Simulation summary

crystal & symmetry & method & mean Mg–neighbor distance (6 nearest neighbors) [Å] & mean Cd–neighbor distance (6 nearest neighbors) [Å] \\
\hline
monoclinic MgCdNb2S7 & C2, #5 & HSE & 2.631 & 2.734 \\